| compound | symmetry | system | method | result |
|---|---|---|---|---|
| ZrNbTi$_{2}$O$_{8}$ | No. 21 | - | PET-OMat-S (machine-learned potential) | lowest q = 0 optical phonon frequency ν$_{opt}$ (minus sign if imaginary) 92.27 cm-1 |
| Mn$_{2}$AlO$_{4}$ | No. 74 | +1% biaxial strain parallel to (001) | GGA-PBE | mean atomic volume 10.7 Å^3/atom |
| GaNbO$_{4}$ | No. 115 | - | GGA-PBEsol | lowest q = 0 optical phonon frequency ν$_{opt}$ (minus sign if imaginary) 91.84 cm-1 |
| PtAl$_{2}$ | No. 225 | using the PtIn$_{2}$ cell parameters | GGA-PBE | mean nearest-neighbor separation 2.805 angstrom; ⟨d$_{NN}$⟩ (Al site, 4-fold coordination) 2.805 angstrom |